Formula	Space group	Functional	Computed lowest direct energy gap at the G0W0 level including spin–orbit interaction [eV]	Computed Eg,dir − Eg (G0W0+SOC) [eV]
AlLiTe2	I-42d	G0W0@r2SCAN (with r2SCAN's spin-orbit coupling added)	3.53	0.00